Computed values

compound & symmetry & system & method & result \\
\hline
KAsO2 & Pbcm, No. 57 & - & DFT-PBEsol & lowest zone-center optical phonon frequency (negative if imaginary) 39.49 1/cm; mean clamped-ion dielectric constant 3.252; long-wavelength refractive index n∞ averaged over polarisation directions 1.803 \\
ZrVN2 & Pmmn, No. 59 & - & PET-OMat-S (machine-learned potential) & lowest zone-center optical phonon frequency (negative if imaginary) -70.97 1/cm \\
GeSi3 & Pmn21 & +1.5% biaxial strain in the (001) plane, other dimensions held & GFN1-xTB (tight binding) & lowest zone-center optical phonon frequency (negative if imaginary) 85.81 1/cm \\
WC-type NbN & P-6m2 & +2.25% biaxial strain in the (0001) plane & DFT-PBEsol & lowest zone-center optical phonon frequency (negative if imaginary) 495.0 1/cm \\
HfZrN2 & P-6m2, No. 187 & -3.6% (0001) biaxial strain & DFT-PBE & lowest zone-center optical phonon frequency (negative if imaginary) 160.7 1/cm \\
Ga3InSb4 & P3m1 & - & PET-MAD-S 1.6+D3(BJ) (machine-learned potential) & lowest zone-center optical phonon frequency (negative if imaginary) 32.93 1/cm \\
NiCoB2 & Pmn21, No. 31 & - & MACE-MPA-0 (machine-learned potential) & lowest zone-center optical phonon frequency (negative if imaginary) 161.5 1/cm \\
CdPbAs2 & P-4m2, No. 115 & under an applied pressure of 2 GPa & PET-MAD-S 1.6 (machine-learned potential) & lowest zone-center optical phonon frequency (negative if imaginary) 31.83 1/cm \\
4H-Si & - & - & PET-MAD-S 1.6 (machine-learned potential) & lowest zone-center optical phonon frequency (negative if imaginary) 93.93 1/cm \\
tetragonal CsO2 & I4/mmm & +1% biaxial strain in the (001) plane & DFT (r2SCAN) & lowest zone-center optical phonon frequency (negative if imaginary) 124.5 1/cm \\
Hf2Ta3C5 & R-3m, No. 166 & - & PET-MAD-S 1.6 (machine-learned potential) & lowest zone-center optical phonon frequency (negative if imaginary) 77.95 1/cm \\
ZnAl2S2Se2 & Cmm2, No. 35 & - & DFT (LDA) & lowest zone-center optical phonon frequency (negative if imaginary) 96.18 1/cm \\
Zr2Ta3 & R-3m, No. 166 & - & EAM (force field) & lowest zone-center optical phonon frequency (negative if imaginary) 105.0 1/cm \\
chalcopyrite MgSiN2 & I-42d & +3% uniaxial strain along [110], other dimensions held & DFT-PBEsol & lowest zone-center optical phonon frequency (negative if imaginary) 274.2 1/cm \\
alpha-SnO & - & +0.5% (001) biaxial strain & DFT (LDA) & lowest zone-center optical phonon frequency (negative if imaginary) 113.1 1/cm \\
Li2SrTa2Te7 & I4/mmm, No. 139 & - & PET-MAD-S 1.6 (machine-learned potential) & lowest zone-center optical phonon frequency (negative if imaginary) -66.84 1/cm \\
GaAlP2 & P3m1, No. 156 & - & DFT-PBE & lowest zone-center optical phonon frequency (negative if imaginary) 90.56 1/cm; mean clamped-ion dielectric constant 9.291 \\
Al2NP & R3m, No. 160 & -3% (0001) biaxial strain & MACE-MPA-0 (machine-learned potential) & lowest zone-center optical phonon frequency (negative if imaginary) 149.3 1/cm \\
ScSbSe2Te & - & 2D slab, in-plane strain: +1%, biaxial & MACE-MPA-0 (machine-learned potential) & lowest zone-center optical phonon frequency (negative if imaginary) 52.67 1/cm \\
B2 CaTl & - & +1.12% shear deformation between [001] and [110] & PBE+D3(BJ) & lowest zone-center optical phonon frequency (negative if imaginary) 134.7 1/cm \\
CoNi4Si10 & R-3m, No. 166 & - & PET-OMat-S (machine-learned potential) & lowest zone-center optical phonon frequency (negative if imaginary) 56.48 1/cm \\
NbSSe & - & 2D slab, in-plane strain: +0.75%, biaxial & GFN1-xTB (tight binding) & lowest zone-center optical phonon frequency (negative if imaginary) 137.7 1/cm \\
MgZnSSe & P3m1, No. 156 & - & DFT-PBE & lowest zone-center optical phonon frequency (negative if imaginary) 69.60 1/cm \\
Mg2Sn & Fm-3m, No. 225 & lattice parameters set to Mg2Pb values & DFT (r2SCAN) & lowest zone-center optical phonon frequency (negative if imaginary) 183.1 1/cm \\
tetragonal PbTiO3 & - & -1.5% uniaxial strain parallel to [100] & PET-OMAD-S (machine-learned potential) & lowest zone-center optical phonon frequency (negative if imaginary) 94.47 1/cm \\
Al4P3N & P-43m, No. 215 & - & DFT (LDA) & lowest zone-center optical phonon frequency (negative if imaginary) 153.2 1/cm \\
tetragonal SrTiO3 & I4/mcm & -3% biaxial strain in the (001) plane & DFT (LDA) & lowest zone-center optical phonon frequency (negative if imaginary) -125.5 1/cm \\
TiW & Cmme, No. 67 & - & EAM (force field) & lowest zone-center optical phonon frequency (negative if imaginary) 63.69 1/cm \\
ThPd2Si2 & I4/mmm, No. 139 & +2.4% (001) biaxial strain, out-of-plane dimension fixed & DFT-PBEsol & lowest zone-center optical phonon frequency (negative if imaginary) 85.69 1/cm \\
CuAu-ordered Ga2SbAs & - & +0.8% (100) biaxial strain & PET-OMat-S (machine-learned potential) & lowest zone-center optical phonon frequency (negative if imaginary) 65.83 1/cm \\
SnGe & P63mc, No. 186 & - & DFT (r2SCAN) & lowest zone-center optical phonon frequency (negative if imaginary) 44.54 1/cm \\
zincblende AlP & - & +2.4% (110) biaxial strain, out-of-plane dimension fixed & DFT (LDA) & lowest zone-center optical phonon frequency (negative if imaginary) 409.7 1/cm \\